compound & system & functional & result \\
\hline
one Kr atom on free-standing monolayer h-BN with a six-atom hole (one ring) whose 6 rim atoms each carry one H & at the transition state for passing through & HSE06-D3(BJ) on r2SCAN+rVV10 geometries & theoretical gap between the highest occupied and lowest unoccupied states at Γ for a sheet supercell of 72 atoms 5.61 eV \\
one He atom on free-standing monolayer 1T-HfS2 with one S vacancy in the upper face & in its physisorption well on the upper side & HSE06-D3(BJ) on r2SCAN+rVV10 geometries & theoretical gap between the highest occupied and lowest unoccupied states at Γ for a sheet supercell of 47 atoms 0.36 eV \\
single HF molecule on a free-standing h-BN monolayer with a pore formed by removing one six-membered ring and passivating each of the 6 edge atoms with one H & in its physisorption well & r2SCAN+rVV10 & theoretical gap between the highest occupied and lowest unoccupied states at Γ for a sheet supercell of 72 atoms 4.94 eV \\
one sulfur atom on defect-free free-standing single-layer hexagonal BN & where it lands & HSE06-D3(BJ) on r2SCAN+rVV10 geometries & theoretical gap between the highest occupied and lowest unoccupied states at Γ for a sheet supercell of 72 atoms 4.44 eV \\